DFT results

## a-HfO2 with an OH site density of 6.7 sites/nm², reaction [C6H5O3P]H* + Hf(NMe2)4 → [C6H5O3P]Hf(NMe2)3* + HNMe2 (Hf(NMe2)4 = tetrakis(dimethylamido)hafnium) at a full inhibitor layer of phenylphosphonic acid (bound by PhPO3H2 + OH* → PC6H5O3* + H* + H2O; 3.3 per nm²), less one molecule per cell,, 1.19 nm² cell, gas at 10 Pa
transition-state theory on r²SCAN+rVV10 results
remark: not checked against measurements; an upper limit; one patch of a glass that a learned potential made; the reference layer relaxed to a lower form; with estimated vibrations
lg of the reactive collision probability at the surface at 250 °C: 0.0